{"compound": "w-AlN", "system": "Os_{Al}, charge -2, spin 3/2, about C3v symmetry, nucleus: N with 4 Al at 1.87 to 1.91 Å, 3.51 Å from the atom with the most spin, mean of 6 alike", "method": "DD-PBE0 on HSE06 geometries", "isotropic part of the nitrogen-14 hyperfine tensor [MHz]": 1.55, "dipolar hyperfine coupling T of ¹⁴N (A∥ = A_iso + 2T) [MHz]": 0.29, "e²Qq/h (¹⁴N) [MHz]": -0.09, "local spin population from Voronoi analysis [electrons]": 0.021}